At the LAK level, Mg6SnO8 (space group Fm-3m) (remark: doubtful) shows a directional harmonic mean hole mass ⟨1/m_h*⟩⁻¹ of 1.593 m₀.
At the TASK level, Hf4PdPtNi2Si4 (space group Pm) shows a directional harmonic mean hole mass ⟨1/m_h*⟩⁻¹ of 0.542 m₀.
At the r2SCAN+rVV10 level, InGa2Al2P5 (space group I-4m2) shows a directional harmonic mean hole mass ⟨1/m_h*⟩⁻¹ of 0.298 m₀.
According to PBEsol+D3, NaCaAs (space group F-43m) (fixed NaCaP cell) (remark: doubtful) has a directional harmonic mean hole mass ⟨1/m_h*⟩⁻¹ of 2.938 m₀.